{"compound": "Ca2Na2SeTeF2", "space_group": "P4mm", "method": "r2SCAN+rVV10", "cell volume per atom [Å³ per atom]": 20.6}